Calculated properties

At the GGA-PBEsol level, MgCdTeS (Cm) shows a volume of 28.4 Å³ per atom.

According to r²SCAN, NaRhS₂ (P3̄m1, No. 164) has a hole mass (harmonic mean over directions) of 1.351 m_e.

At the HSE level, the (010) surface of Cd5S2SeTe2 (Cm) (8.7 Å film) shows a calculated smallest direct gap of 2.274 eV.

According to HISS, a thin (110)-oriented layer of CsSnS₃ (around 7 Å in thickness) has an electron affinity of 2.60 eV.

At the r²SCAN+D3(BJ)-ATM level, Y substituting for Ca (Y_Ca) in Ca₂SiS₄ (Fddd, No. 70) (1/8 substitution) (remark: doubtful: it includes the strain energy of another functional's geometry) shows a substitution energy of 1.10 eV.

According to r²SCAN, Cd substituting for In in BaCu2In (R-3m) (1 in 8) has a lattice constant a of 4.521 Å, a lattice constant c of 17.00 Å, a mean distance from the doped site to its 6 nearest neighbours of 2.627 Å and a change in volume per atom of -0.260 %.

According to HSE, HfAuN (R3̄m, No. 166) has a calculated widest gap near the Fermi level of 0.278 eV and a calculated gap between filled and empty levels of 0.278 eV.

According to HSE, neutral O in an interstitial position (Oᵢ) in V₂IrC (P6₃/mmc, No. 194) (cell size N_atoms = 32) has a density of states within about 0.4 eV of the Fermi level of 0.429 states/eV per atom.

At the BEEF-vdW level, a (100) slab of TaCo₃ (I4/mmm, No. 139) (5.4 Å thick) (remark: doubtful: it includes the strain energy of another functional's geometry) shows a surface energy of 2.86 J/m².

According to HSE, Pb substituting for Sc (Pb_Sc) (site 2 of 3) in Sc₅GaN₆ (C2/m, No. 12) (1/15 substitution) has a calculated widest gap near the Fermi level of 1.719 eV and a calculated gap between filled and empty levels of 0.000 eV.

According to HISS+SOC, a (001) slab of CoGeTe (Pbca, No. 61) (16.5 Å thick) has an ionization potential of 5.43 eV.

At the r²SCAN+rVV10 level, In substituting for Pb (In_Pb) (site 2 of 2) in Pb₂TiSnO₆ (R3, No. 146) (1/8 substitution) shows a net spin moment of the cell of 1 μB and a largest spin moment on one atom of 0.226 μB.

At the GGA-PBEsol level, Sc substituting for Y (next to 4 Au and 4 Ga) in Y3Au2Ga (P4/mmm) (1 in 12) shows a density of states within about 0.4 eV of the Fermi level of 0.661 states/eV per atom.

According to DFT-LDA, ScHfAg₄ (P4/mmm, No. 123) has a density of states within about 0.2 eV of the Fermi level of 0.489 states/eV per atom.

According to OFR2, Au₇Ag₂ (P3̄1m, No. 162) has a density of states within about 0.2 eV of the Fermi level of 0.263 states/eV per atom.

According to r²SCAN+D3(BJ)-ATM, a (001) slab of CaCuO₂ (Cmcm, No. 63) (7.7 Å thick) has an ionization potential of 4.27 eV.

According to GGA-PBEsol, a (0001) slab of Nb₂W₃Mo₄ (P3̄m1, No. 164) (16.6 Å thick) has a calculated band gap of 0.00 eV.

At the GGA-PBEsol level, a neutral S monovacancy (V_S) in H₂ZnSO₅ (C2/c, No. 15) (36-atom supercell, referenced to the pure elements) shows a defect formation energy of 13.93 eV.

According to r²SCAN, the (100) surface of KTlCu2Cl4 (I222) (11.0 Å film) has a surface energy of 0.18 J/m².

According to r²SCAN, CaAuZn2 (Cmcm) has a volume of 19.4 Å³ per atom.

At the DFT-LDA level, neutral Hf on the In site (Hf_In) in MgHf₄InN₂ (P6̄m2, No. 187) (32-atom supercell, referenced to the pure elements) (remark: doubtful: it includes the strain energy of another functional's geometry) shows a defect formation energy of 1.02 eV.

According to r²SCAN, a neutral Ti monovacancy (v_Ti) (site 7 of 7) in Ti₇VC₂N₆ (P1, No. 1) (cell size N_atoms = 32) has a density of states within about 0.4 eV of the Fermi level of 0.370 states/eV per atom.

According to r²SCAN, a (100) slab of Pb₄CdS₅ (Immm, No. 71) (8.2 Å thick) has a surface energy of 0.34 J/m².

According to optB88-vdW, a (111) slab of IrRh₃ (Pm3̄m, No. 221) (8.8 Å thick) has a calculated band gap of 0.00 eV.

At the N12-SX level, Hf4Se5Te3 (Pm) shows a calculated band gap of 0.32 eV.

According to HSE, a (112̄0) slab of RuNi₂Cu₂ (R3̄m, No. 166) (8.9 Å thick) (remark: doubtful: it includes the strain energy of another functional's geometry) has a surface energy of 2.18 J/m².

According to r²SCAN, a neutral In monovacancy (V_In) (site 2 of 2) in Y₃Sc₃In₂N₈ (P2/m, No. 10) (32-atom supercell, referenced to the pure elements) has a defect formation energy of 6.09 eV.

At the HSE level, the (110) surface of In2MnZr2Se6 (C2/m) (10.9 Å film) shows a net moment of 0.45 μB per atom.

According to PBEsol+SOC, vanadium substituting for Ni in L10 NiFe (25% V substitution) (remark: doubtful) has a density of states within about 0.4 eV of the Fermi level of 0.974 states/eV per atom, a net spin moment of the cell of 9.497 μB, a largest spin moment on one atom of 2.321 μB and a largest orbital moment on one atom, in size of 0.053 μB.

At the EAM (force field) level, a (100) slab of TaW₄ (I4/m, No. 87) (10.7 Å thick) shows a surface energy of 2.79 J/m².

According to GGA-PBEsol, Fe substituting for vanadium (Fe_V) in MAX-phase V₂GaC (25% Fe substitution) has a density of states within about 0.4 eV of the Fermi level of 0.616 states/eV per atom, a spin polarisation near the Fermi level of -17.60 %, a net spin moment of the cell of 1.723 μB and a largest spin moment on one atom of 1.342 μB.

At the r²SCAN+SOC level, the (11-20) surface of RhTeS2 (R-3m) (10.6 Å film) shows a density of states within about 0.2 eV of the Fermi level of 0.378 states/eV per atom.